Simulation summary

| Crystal | Functional | Remark | Pt_Si defect formation energy with chemical potentials from solid Pt and solid Si [eV] |
|---|---|---|---|
| single Pt_Si defect 3.2 Å beneath the Si-terminated Mo3Si(110) surface | RPBE on rescaled rev-vdW-DF2 geometries | the same calculation in rev-vdW-DF2 missed its lab check on pure metals | 0.75 |